DFT results

[r2SCAN] BaAuPuS3 (space group Cmcm): density of states effective mass for electrons = 8.8 m_0, conduction band effective density of states N_c at room temperature = 6.5e+20 per cm³, energy separation to the next conduction band of the same spin = 0.00 eV, energy of the opposite-spin conduction band minimum above the CBM = 0.61 eV, hole effective mass = 1.2 m_0, hole density-of-states effective mass = 0.92 m_0
[r2SCAN] La3Ni3Bi4 (space group I-43d): average Bader volume of La = 22.6 Å^3, average Bader volume of Ni = 17.1 Å^3, average Bader volume of Bi = 31.9 Å^3
[r2SCAN+U] Co2As2O7 (space group Cm): distance to the convex hull = 19 meV/atom, volumetric mass density = 4.82 g/cc
[r2SCAN+rVV10] GaCrSe3 (space group Cmc21): electron effective mass m* = 6.40 m_0